B2 Ni4 Pd1 Pt1 [Amm2, #38]
functional: AM05
remark: doubtful: it includes the strain energy of another functional's geometry
ΔH_mix relative to PtNi2B (Cmcm) and PdNi2B (Cmcm): -0.955 meV atom⁻¹